First-principles data

[HSE12s] LaReSi2 [Cmcm]: volume = 19.3 Å³/atom
[SevenNet-0 (machine-learned potential)] antifluorite lithium telluride [Fm-3m], -1% (001) biaxial strain: strain energy Es = 0.577 meV atom⁻¹, average in-plane stress (tensile positive) = -0.400 GPa